Calculated properties

| Crystal | Space group | Functional | Result |
|---|---|---|---|
| CrTiO$_3$ | P$\bar{1}$, #2 | r2SCAN+U | ΔE$_f$ -2.75 eV/atom |
| Na$_8$GdGa$_4$AlGe$_6$O$_{24}$(BH$_4$)$_2$ | P$\bar{4}$, #81 | HSE06 | calculated band gap 5.52 eV |